PBEsol gives Sc2IrNi2Pt (P1) a formation enthalpy of -0.74 eV/atom.

PET-OMAD-S (machine-learned potential) gives HfV3Al2C2 (P3m1) a formation enthalpy of -0.56 eV/atom.

r2SCAN+D4 predicts that GaKOS (#25) (remark: doubtful: it includes the strain energy of another functional's geometry) has a formation enthalpy of -1.41 eV/atom.

rev-vdW-DF2 gives AlMg$_{4}$Ca$_{5}$ (#123) (remark: doubtful: it includes the strain energy of another functional's geometry) a formation enthalpy of -0.16 eV/atom.

PBEsol gives AlInSe$_{2}$ (#122) a formation enthalpy of -0.56 eV/atom.

MACE-MPA-0 (machine-learned potential) gives PtNi2CuCo4 (P4mm) a formation enthalpy of 0.06 eV/atom.

PBEsol gives NiNa$_{3}$O$_{2}$ (#136) a formation enthalpy of -1.03 eV/atom.

PBEsol gives Zn$_{2}$SbNi$_{3}$O$_{8}$ (#166) (remark: not the ground state) a formation enthalpy of -1.16 eV/atom.

LDA predicts that Al$_{5}$Ir$_{2}$Nb (#139) (remark: doubtful: it includes the strain energy of another functional's geometry) has a formation enthalpy of -0.65 eV/atom.

r2SCAN predicts that Ag2GaBSe4 (Ama2) (remark: doubtful: it includes the strain energy of another functional's geometry) has a formation enthalpy of -0.25 eV/atom.

RPA@r2SCAN predicts that MoInN$_{2}$ (#166) (remark: doubtful: it includes the strain energy of another functional's geometry) has a formation enthalpy of 0.17 eV/atom.

r2SCAN predicts that WCo$_{2}$Si$_{2}$ (#139) has a formation enthalpy of -0.08 eV/atom.

WC predicts that AgPdZr (#107) has a formation enthalpy of -0.50 eV/atom.

PBE+U gives Mn3CdTeO8 (Fdd2) a formation enthalpy of -1.64 eV/atom.

r2SCAN gives Li$_{8}$Pt (#139) a formation enthalpy of -0.19 eV/atom.

r2SCAN+SOC gives La4Bi3Te (P2/c) (remark: doubtful: it includes the strain energy of another functional's geometry) a formation enthalpy of -1.46 eV/atom.

PET-MAD-S 1.6 (machine-learned potential) predicts that tetragonal SrRh2SiGe (#107) has a formation enthalpy of -0.93 eV/atom.

rev-vdW-DF2 gives InScSeTe$_{2}$ (#166) (ordered R$\bar{3}$m structure with 0% unlike-atom pairs) a formation enthalpy of -0.81 eV/atom.

PBEsol gives IrMo$_{3}$V$_{4}$ (#123) a formation enthalpy of -0.20 eV/atom.

TPSS gives Al$_{3}$Cu$_{2}$NiSc$_{3}$ (#189) (remark: doubtful: it includes the strain energy of another functional's geometry) a formation enthalpy of -0.51 eV/atom.

r2SCAN predicts that Lu$_{3}$O$_{4}$Br (#123) has a formation enthalpy of -3.46 eV/atom.

N12 predicts that V3Cr2C2N3 (R3m) (remark: doubtful: it includes the strain energy of another functional's geometry) has a formation enthalpy of -0.45 eV/atom.

r2SCAN predicts that Ca2HfMoO6 (Fm-3m) (remark: doubtful: a missing or small moment may come from starting with too little spin, or none) has a formation enthalpy of -3.01 eV/atom.

r2SCAN+D3(BJ) predicts that Nb$_{2}$PtS$_{6}$ (#12) has a formation enthalpy of -1.05 eV/atom.

Measurements on Ga2CdO4 (cubic) find a formation enthalpy of -1355.6 kJ/mol (298 K). PBEsol predicts that Ga$_{2}$CdO$_{4}$ (#160) has a formation enthalpy of -1.68 eV/atom.

PBEsol gives NbV3CN3 (P3m1) a formation enthalpy of -0.99 eV/atom.

PBEsol predicts that Gd3SbO3 (C2/m) (remark: not the ground state) has a formation enthalpy of -2.88 eV/atom.

HSE06 gives Pd$_{3}$Al (#221) a formation enthalpy of -0.75 eV/atom.

PET-MAD-S 1.6 (machine-learned potential) predicts that In2Al3AsSb4 (R3m) has a formation enthalpy of -0.28 eV/atom.

AM05 predicts that GeSnSTe (#10) (remark: doubtful: it includes the strain energy of another functional's geometry) has a formation enthalpy of -0.25 eV/atom.

optB86b-vdW predicts that Mo$_{4}$W$_{3}$Nb$_{2}$ (#164) (remark: doubtful: it includes the strain energy of another functional's geometry) has a formation enthalpy of -0.10 eV/atom.

PBEsol predicts that Y$_{4}$As$_{3}$Bi (#65) has a formation enthalpy of -1.40 eV/atom.